Computed values

HSE03 gives 6H-GeC (initially P63mc, polymorph 1) a calculated E$_g$ of 2.7 eV. r²SCAN+rVV10 gives YTaO$_4$ (P2$_1$/c) a calculated E$_g$ of 4.2 eV. Experimentally, YTaO4 (phase not stated) has an optical gap of 5.1 eV (absorbance spectrum). GGA-PBE predicts that HfZr$_2$O$_6$ (I4/mmm) has a calculated E$_g$ of 3.3 eV. GGA-PBEsol predicts that In$_3$ScO$_6$ (R3) (-2.25% (0001) biaxial strain) has a calculated E$_g$ of 2.2 eV. HSE06@PBE predicts that CsGaO2 (Fd-3m) (at 5 GPa) has a calculated E$_g$ of 5.2 eV. GGA-PBEsol predicts that HfZr2TiN4 (Pmm2) (-1.5% biaxial strain in the (001) plane) has a calculated E$_g$ of 0.0 eV. TPSS gives BaPbPI (Pmm2) (pressurized to 2 GPa) a calculated E$_g$ of 0.2 eV. GGA-PBE gives CeCuZn (Imm2) a calculated E$_g$ of 0.0 eV. HSE06@PBE predicts that InGaSSe (R3m) (-0.8% (0001) biaxial strain) has a calculated E$_g$ of 1.6 eV. rev-vdW-DF2 predicts that HfZrSe$_4$ (C2/m) (+1% (100) biaxial strain) has a calculated E$_g$ of 0.4 eV. HSE predicts that V2STe2 (P3m1) (-3.6% biaxial strain in the (0001) plane) has a calculated E$_g$ of 0.0 eV. GGA-PBE gives TiMoCoAl5 (P4/mmm) (+1.5% uniaxial strain along [100], other dimensions held) a calculated E$_g$ of 0.0 eV. r²SCAN+D3(BJ)-ATM gives K$_3$TaO$_8$ (I$\bar{4}$2m) (-1.5% (001) biaxial strain) a calculated E$_g$ of 4.0 eV. r²SCAN+rVV10 gives B1 InN (using the ZrN cell parameters) a calculated E$_g$ of 0.8 eV. Experimentally, unstrained InN (P63mc) has a band gap of 0.69 eV. PBE+D3(BJ) predicts that Mg$_2$CuHgO$_4$ (R3m) has a calculated E$_g$ of 0.0 eV. GGA-PBE predicts that HfTi$_2$V$_2$N$_5$ (R3m) (-0.8% (0001) biaxial strain) has a calculated E$_g$ of 0.0 eV.